HfO₂ (Pca2₁), (100) facet, 5.3 Å thick film
functional: HSE06@PBE
calculated smallest direct gap: 5.917 eV
lab value: bulk HfO2 (phase not stated): smallest direct gap 5.9 eV